substitutional Ta at the Ir site 0.8 Å below the Si-terminated IrSi(011) surface, crystal axes b, a, c in order of increasing length by rev-vdW-DF2 → height h of Ta above the top atoms of the bare surface -0.77 Å, Ta displacement from the ideal lattice site 0.28 Å, distance between Ta and the closest Si atom 2.56 Å, distance between Ta and the closest Ir atom 2.66 Å, Bader charge on Ta 1.24 e, maximum host-atom displacement Δr_max 0.42 Å
wurtzite GaN in P6_3mc, interstitial hydrogen atom neighboring lithium at the gallium position, total magnetization (μB): 2 for q = +1, 1 for q = 0 by HSE06 hybrid DFT → (0/+) level relative to the valence band maximum 0.09 eV, donor ionization energy (0/+) 3.13 eV
ZrCl3 adsorbed on Si-terminated ZrSi2(021) (axes c < a < b) by optB88-vdW//rev-vdW-DF2 (remark: the same calculation in rev-vdW-DF2 missed its lab check on binding energies) → harmonic free energy of adsorption at 10 Pa and 200 °C -1.99 eV, harmonic free energy of adsorption at 10 Pa and 300 °C -1.71 eV, harmonic free energy of adsorption at 10 Pa and 400 °C -1.43 eV
Al-doped, O-deficient Pca2_1 ZrO2 with Al on 6.25% of cation sites and O vacancies on 1.56% (charge-compensating) plus 3.12% (uncompensated) of the O sites, zero external stress, one Zr30Al2O61 SQS supercell, one domain, index 1 for the long axis and 3 for the polar axis, pointing along P relative to fluorite by r2SCAN+rVV10 → clamped-ion e33 0.56 C/m², relaxed-ion minus clamped-ion piezoelectric constant e33 -1.73 C/m², clamped-ion elastic stiffness constant c33 417 GPa
N on O's site in amorphous Ga-Zn oxide (Ga:Zn = 5:1), at an O site originally bonded to Ga at 1.87 Å, Ga at 1.93 Å, Ga at 1.95 Å, Fermi level at the conduction band minimum, against ½N2 and ½O2 by DD-PBE0 (remark: a learned potential made the glass; not checked against measurements, and a related check on crystals missed; one site in one model) → E_f (q = +1) 6.74 eV, E_f (q = -1) 2.81 eV
SiC in P6_3mc, Holt-type inversion boundary lying in the (10-10) plane, after a lateral shift from the ideal structure by r2SCAN meta-GGA (remark: not checked against measurements) → planar fault energy 2114 mJ/m²
gaseous NI2⁻, triplet, in loosely held pieces, anion of: nitrogen diiodide by B2GP-PLYP-D3(BJ)//ωB97X-D3(BJ) → ΔE_elec(singlet − triplet) 0.16 eV
AlCl3 adsorbed on hydroxylated β-Ga2O3(010) with 5.8 terminal OH and 5.8 bridging OH per nm², non-dissociative adsorption, θ = 0.73 nm⁻² by RPBE-D3//r2SCAN+rVV10 (remark: not checked against measurements; at best metastable, as a reacted form is lower in r2SCAN+rVV10) → adsorption energy with respect to 1/2 Al2Cl6(g) -1.37 eV
In0.5Ga0.5P(001) 2×2 surface under H coverage, reaction CH3(g) + H* → CH4(g) (abstraction by a radical) at a surface P atom, 1 H/dimer, cell area 1.28 nm² by r2SCAN+rVV10 (remark: one random arrangement of the alloy) → zero-point correction to E_ads before reaction 0.04 eV, zero-point correction to ΔE_rxn, from the separated reactants to the separated products 0.17 eV
amorphous HfO2 with 6.7 OH per nm², reaction HfCl4 → HfCl3* + Cl* at a full inhibitor layer of bis(dimethylamino)dimethylsilane (bound by SiMe2(NMe2)2 + H* → SiC4H12N* + C2H7N; 1.7 per nm²), less one molecule per cell,, 1.19 nm² cell by r2SCAN+rVV10 (remark: not checked against measurements; one patch of a glass that a learned potential made) → ETS − E(separated reactants) -1.88 eV, activation energy from the adsorbed state 0.27 eV, transition-state energy difference between the inhibited and uninhibited surfaces (inhibited − uninhibited, each at its best site) 0.39 eV, ΔE, separated reactants → adsorbed products -2.23 eV
hydrogen–phosphorus neutral-atom pair in isolation, lowest state found, referenced to the free atoms by scalar-relativistic LDA (remark: not checked against measurements) → interaction energy at a separation of 0.05 Å 3137.5 eV, interaction energy at a separation of 0.07 Å 2019.6 eV, interaction energy at a separation of 0.1 Å 1217.2 eV, interaction energy at a separation of 0.125 Å 861.3 eV, interaction energy at a separation of 0.15 Å 636.8 eV, interaction energy at a separation of 0.2 Å 382.2 eV
hydrogenated amorphous silicon, with 10% H (modelled as H12Si108), reaction Si-Si + H2 → Si-H + H-Si of one molecule with one Si-Si bond, at one 2.43 Å bond picked for a low product, with the attacked Si bonded to 4 Si, and the leaving Si to 4 Si at angles of 62°, 91° and 119° to the bond by rev-vdW-DF2 on r2SCAN+rVV10 geometries (remark: the same calculation in r2SCAN+rVV10 missed its lab check on reaction energies; a learned potential made the glass; some cells of the glass have a lower form) → reaction energy ΔE referenced to the isolated molecule and the bare glass, negative if favorable -1.13 eV
YRh2Si2 in I4/mmm, r2SCAN structure by HSE06 + Boltzmann transport with a constant mean free path (remark: the same calculation in r2SCAN missed its lab check) → ordinary low-field Hall coefficient RH for B ∥ a at 295 K (negative for electrons) 4.33 ×10⁻¹⁰ m³/C, low-field ordinary Hall coefficient RH at 295 K for B ∥ c 1.74 ×10⁻¹⁰ m³/C, ordinary ⟨RH⟩ (295 K, B → 0, orientation average) 3.46 ×10⁻¹⁰ m³/C
Ba-alloyed SrTiO3 perovskite with 4 Ba on the Sr sublattice per 8 formula units, one quasi-random cell, (001) film at 0% biaxial strain, space group Cc, pseudocubic axes a ≤ b, single domain at 0 K and fixed strain by r2SCAN+rVV10 with PBEsol's Born charges and ε∞ (remark: this method missed its lab check; functionals disagree over twofold along one direction; for one orientation of the dopants; the cell is polar, so this may be a frozen ferroelectric's response; omits the quantum motion that keeps real SrTiO3 non-polar) → avg. static dielectric constant κ 108, static k value in the film thickness direction 103, static k-value in the a direction 111, static dielectric constant along b 111, static dielectric tensor component εcc 103
bare Ru(0001) slab, reaction [C7H5O]* + Ru(EtCp)2 → EtCp* + [C7H5O]Ru(EtCp)* (Ru(EtCp)2 = bis(ethylcyclopentadienyl)ruthenium) at a full inhibitor layer of benzaldehyde (bound by benzaldehyde → C7H5O* + ½ H2; 2.5 per nm²), less one molecule per cell,, A = 1.57 nm² per cell by r2SCAN+rVV10 → atoms-in-molecules (AIM) charge of the reacting O atom at the transition state -1.20 e
interstitial N at the coincidence interface of Si-terminated CoSi2(111) with Ti(0001), one solute atom per 0.86 nm², matched at 7:12 surface cells, rotated by 10.9°, Ti strained by -2.2% and -2.2% by RPBE (remark: the same calculation in r2SCAN missed its lab check; an idealized interface, with no sites tried inside the Ti; the partner has distorted; the fracture surfaces are metastable; the interface was relaxed in a higher electronic state; the conductor would break within itself first) → free-surface minus interface segregation energy per solute atom (Rice-Wang, negative = embrittling), with the solute on the Ti fracture surface 0.25 eV
tetragonal (P42/nmc) Hf0.5Zr0.5O2 with Ga on 6.25% of the cation sites and compensating vacancies on 1.56% of the O sites, stress-free, one quasi-random Hf15Zr15Ga2O63 cell by DFT-LDA (remark: not checked against measurements) → shortest lattice parameter of the pseudocubic cell 5.008 Å, intermediate pseudocubic lattice parameter 5.011 Å, largest pseudocubic lattice parameter 5.095 Å
SiO2 on (001) silicon (model 2), O atom (bonded to 2 Si at 1.63 to 1.65 Å with an angle of 157°; 4.6 Å from the defect's centre; 0.5 Å into the amorphous SiO2 from the interface) at a regular Si-Si bond with added 2 F (charge 0; 1.1 Å into the Si from the interface) in a stack by r2SCAN ΔSCF on HSE06 geometries (remark: atoms' shifts narrowly missed their lab check; one small model of the interface) → O 1s core-level shift relative to the same atom in the defect-free structure -0.07 eV
formation of CuHClI from CuCl and HI by gas-phase oxidative addition by CCSD(T)//ωB97X-D3(BJ) (remark: the same calculation in ωB97M-V missed its lab check on activation energies; its basis overbinds saddles with such heavy atoms, so the barrier is probably too low) → activation enthalpy ΔH‡ at 298 K for the triplet pathway from isolated reactants 232.6 kJ/mol
a free-standing (110) film of 4 cation layers cut from rutile (P42/mnm) TiO2, at -2% biaxial strain, bare by HSE06 on r2SCAN+rVV10 geometries (remark: not checked against measurements) → specific surface energy (mean of both faces, relative to the equally strained crystal) 0.39 J m-2, absolute vacuum-level difference between the two surfaces 0.00 eV
zincblende BN, diffusion of boron-site indium via boron vacancies, path: the lowest for long-range travel, charge -3 by HSE06 hybrid DFT (remark: a rival form or path lies close; not checked against measurements) → lowest eigenvalue of the saddle-point elastic dipole tensor relative to the orientation-averaged ground state (positive for lattice expansion) -12.5 eV, intermediate principal component of the activation elastic dipole, saddle point minus orientation-averaged ground state (positive if it expands the crystal) -2.9 eV, largest eigenvalue of ΔPij = Pij(saddle) − ⟨Pij(ground state)⟩ averaged over orientations (positive for lattice expansion) 17.5 eV
addition reaction MoO2Cl2 + HI → MoO(OH)Cl2I in the gas phase by ωB97M-V//ωB97X-D3(BJ) (remark: not checked against measurements) → molar reaction enthalpy ΔrH at T = 298 K 7.7 kJ/mol, reaction Gibbs free energy (T = 100 °C, p = 1 bar) 58.7 kJ/mol, reaction Gibbs free energy (T = 200 °C, p = 1 bar) 72.5 kJ/mol, reaction Gibbs free energy (T = 300 °C, p = 1 bar) 86.3 kJ/mol, reaction Gibbs free energy (T = 400 °C, p = 1 bar) 99.9 kJ/mol
RuSi in Pm-3m, freestanding NW (wire axis ∥ [100], D = 0.93 nm), Ru8Si8 per period, 16 atoms in total by RPBE on rescaled r2SCAN geometries (remark: this method missed its lab check on elements' work functions) → workfunction ϕ 4.40 eV
single Mo adatom on Mo(110), with half a layer of O in threefold hollows (2×1) by RPBE (remark: the same calculation in r2SCAN+rVV10 missed its lab check on metal adatoms; a lower site may have been missed; the adatom is metastable, as it's lower once it enters or rearranges the surface) → energy change on adsorbing an isolated atom on the surface (negative if bound) -3.316 eV